Simulation summary

When the ErSi(010) surface [Pnma, no. 62] is calculated with r²SCAN, the vacuum work function is 3.45 eV. When Ca3ZnAl4O10 [Pca21] is calculated with G0W0 from r2SCAN (with r2SCAN's spin-orbit coupling added), the computed lowest direct G₀W₀ quasiparticle gap including SOC is 6.51 eV and the computed G0W0+SOC direct–fundamental gap difference is 0.03 eV.